CH2C(O)CHC(CH)O adsorbed on Mo(111) by rev-vdW-DF2 -> shortest adsorbate-to-substrate C–Mo bond distance 2.23 angstrom, shortest adsorbate-to-substrate O–Mo bond distance 2.01 angstrom, maximum C–C bond distance in the adsorbate 1.48 angstrom, C-O bond length of the adsorbed species 1.33 angstrom
butanal adsorbed on bare β-Mo2N(001), coverage 0.69 per nm², intact by vdW-DF2 (remark: the surface is metastable, as it has a lower form) -> shortest C(adsorbate)-Mo(surface) bond length 2.29 angstrom